Calculated properties

formula, space group, case, observed, method, remark, result
RuSn2, No. 140, "Sn-site Ge, 25% Ge", -, HSE06 hybrid DFT, -, N(E) within ~0.4 eV of E_F 0.440 states/eV per atom
wurtzite boron monophosphide, -, "B-site Ni, 1 in 36", undoped BP (F-43m): band gap 2.1 eV, HSE06 hybrid DFT, doubtful, computed width of the largest electronic gap close to E_F 0.507 eV; total spin moment per cell 0.500 Bohr magnetons; max. atomic spin moment m_s 0.168 Bohr magnetons